Simulation summary

BaZrF6 in Fm-3m / r²SCAN / E_f: -4.11 eV/atom
monoclinic As4O2S3 in P2_1/m / r²SCAN+D4 / E_f: -0.54 eV/atom
orthorhombic SrSiN2 in P2_12_12_1 / r²SCAN / E_f: -1.36 eV/atom
Cs2PdBr6 in I4/mmm / r²SCAN+rVV10 / E_f: -1.13 eV/atom
rhombohedral intermetallic Ca3Ni7Cu2 in R-3m / r²SCAN / E_f: -0.12 eV/atom
trigonal ordered Cs0.5Li1.5ZnSe2 in P-3m1 / r²SCAN / E_f: -1.18 eV/atom
trigonal zirconium(IV) molybdate in P-3m1 / r²SCAN / E_f: -2.53 eV/atom
tetragonal KMnO2 (potassium manganese oxide) in I-42d / PBE / E_f: -1.59 eV/atom
monoclinic MnCrO3(OH) in Pm / r²SCAN / E_f: -1.95 eV/atom
orthorhombic Mn3HF5 in Pmn2_1 / r²SCAN / E_f: -2.39 eV/atom
orthorhombic V3MoSiB4 in Pmmn / PBE / E_f: -0.68 eV/atom
triclinic Fe(OH)Cl2·H2O in P1 / r²SCAN+rVV10 / E_f: -1.15 eV/atom